1. Nb2InB2 (niobium indium boride) (Cmmm, #65): r2SCAN-L ΔH_f -0.40 eV per atom